When the (10-10) facet of Mg2Ga [P-62m] (13.4 Å thick film) is calculated with HSE (remark: doubtful: it includes the strain energy of another functional's geometry), the surface energy is 0.79 J/m².
When the (10-10) facet of dimagnesium silicide (Mg2Si) [P-62m] (18.2 Å thick film) is calculated with HSE (remark: doubtful: it includes the strain energy of another functional's geometry), the surface energy is 0.93 J/m².
When the (100) facet of K2NaNbO4 [I-4] (11.4 Å thick film) is calculated with HSE (remark: doubtful: it includes the strain energy of another functional's geometry), the surface energy is 0.39 J/m².
When the (100) facet of BaAg2SiSe2Te2 [C2] (11.0 Å thick film) is calculated with r²SCAN, the surface energy is 0.23 J/m².
We ran r2SCAN+SOC on the (100) facet of ordered InP0.2As0.8 [I4/mmm] (4.0 Å thick film) (remark: doubtful: it includes the strain energy of another functional's geometry) and found that its surface energy is 0.47 J/m².
We ran HSE on the (001) facet of AuAg [Pmma] (15.0 Å thick film) (remark: doubtful: it includes the strain energy of another functional's geometry) and found that its surface energy is 0.79 J/m².
When the (010) surface of SrYCuS3 [P21/m] (7.7 Å film) is calculated with r2SCAN+D3(BJ) (remark: doubtful: it includes the strain energy of another functional's geometry), the surface energy is 1.03 J/m².
When the (100) surface of Cs2CdAsH [P21/m] (7.2 Å film) is calculated with r²SCAN, the surface energy is 0.10 J/m².
When the (11-20) facet of KTlO2 [R-3m] (3.4 Å thick film) is calculated with SevenNet-0 (machine-learned potential), the surface energy is 0.41 J/m².
When the (100) surface of Ag2Zn8Ga [C2/m] (13.4 Å film) is calculated with HSE12 (remark: doubtful: it includes the strain energy of another functional's geometry), the surface energy is 0.96 J/m².
When the (010) facet of Co4PdNi [Amm2] (5.1 Å thick film) is calculated with EAM (force field), the surface energy is 2.05 J/m².
We ran r²SCAN on the (11-20) surface of RbMnVBr6 [P312] (13.3 Å film) (remark: doubtful: the reference from which the result counts may be unsound) and found that its surface energy is 0.07 J/m².